According to PBEsol, Si: silicon with 1 Al, 1 Si and 1 H added, in charge state +2, structure 6f1d16 has an energy relative to the starting structure of -0.50 eV.